First-principles data

When hcp cadmium (P6_3/mmc) is calculated with DFT-LDA (remark: without LO-TO splitting), the top zone-centre optical mode is 96 cm⁻¹.
When B4AsSb3 (Cm) (at 0.5 GPa) is calculated with DFT (PBEsol), the hole effective mass m_h* harmonically averaged over directions is 0.215 m_0.
We ran PBEsol+D3 on MgGaAlSe4 (I-4) and found that its calculated band gap E_g is 2.22 eV.
We ran hybrid DFT (HSE06) on rhombohedral perovskite potassium niobate (+2% (0001) biaxial strain) and found that its calculated band gap E_g is 4.12 eV.